hydroxylated monoclinic HfO2(001) slab carrying 7.6 bridging OH groups per square nanometer, band of the Mo-O stretch of O bonded to Mo (one mode per cell) at the reacting site before the step O-H* + O-MoO2Cl* → (O)2MoO2* + HCl (earlier: MoO2Cl2 binds at O-H and loses Cl as HCl), cell area 1.1 nm²
functional: DFT (PBEsol)
remark: not checked against measurements; rough, from few k-points
IR intensity per cell summed over both in-plane directions: 57 km/mol

NH2-functionalized (101) face of α-cristobalite SiO2 (4.9 groups/nm²), band of the N-C stretch of CH2 bonded to C and N (mixed with the N-C stretch of CH3 bonded to N; 2 modes per cell) at the reacting site after the step N-H* + Hf(NEtMe)4 → N-Hf(NEtMe)3* + HNEtMe, cell area 1.6 nm²
functional: DFT (PBEsol)
remark: not checked against measurements; one of several forms of this termination; the product may have lower forms; rough, from few k-points
IR intensity per cell summed over both in-plane directions: 51 km/mol

bare silicon (001) surface with a 2×1 reconstruction, band of the rock of SiH2 bonded to Cl and Ge (one mode per cell) at the reacting site after the step SiH3Cl(g) → SiH2Cl* + H* (at the two atoms of one dimer (bare Si and bare Ge)), cell area 2.4 nm²
functional: r2SCAN+rVV10
remark: not checked against measurements; the product may have lower forms
IR intensity per cell from the dynamic dipole normal to the surface: 1.7 km/mol

β-Si3N4(10-10) functionalized with NH2 at 4.5/nm² and NH at 4.5/nm², band of the C-H stretch of CH3 bonded to N (the higher in wavenumber of 2 such; one mode per cell) at the reacting site after the step N-H* + Hf(NMe2)4 → N-Hf(NMe2)3* + HNMe2, cell area 1.3 nm²
functional: rev-vdW-DF2
remark: not checked against measurements; the product may have lower forms
IR intensity per cell from the dynamic dipole normal to the surface: 3.6 km/mol

a-InGaZnO4 terminated by OH at an areal density of 6.9 nm⁻², band of the Ti-Cl stretch of Cl bonded to Ti (mixed with the Ti-Cl stretch of Cl bonded to Ga and Ti; Zn-O stretch of OH bonded to two Zn; the lower in wavenumber of 2 such; one mode per cell) at the reacting site after the step O-H* + TiCl4 → O-TiCl3* + HCl, cell area 1.2 nm²
functional: DFT (PBEsol)
remark: not checked against measurements; one small patch, and a learned potential made the glass; the product may have lower forms; less sure, as it couples to atoms that were held
IR intensity per cell from the dynamic dipole normal to the surface: 16 km/mol

hydroxylated alpha-Al2O3 (0001) carrying 15.3 × 10¹⁴ bridging OH/cm², band of the bend of CH bonded to two C and Ru (mixed with the C-C stretch of CH bonded to two C and Ru; umbrella of CH3 bonded to C; the highest in wavenumber of 5 such; 2 modes per cell) at the reacting site after the step O-H* + Ru(EtCp)2 → O-Ru(EtCp)* + EtCpH, cell area 1.4 nm²
functional: DFT (PBEsol)
remark: not checked against measurements; the product may have lower forms; rough, from few k-points
IR intensity per cell summed over both in-plane directions: 15 km/mol

clean Ru(0001) surface, band of the symmetric C-H stretch of CH3 bonded to Pt (3 modes per cell) at the reacting site after the step Pt(MeCp)Me3 → C9H15Pt* + H* (Pt(MeCp)Me3 dissociates at a C-H bond of the ring's methyl), cell area 1.0 nm²
functional: DFT (PBEsol)
remark: not checked against measurements; the product may have lower forms
IR intensity per cell from the dynamic dipole normal to the surface: 22 km/mol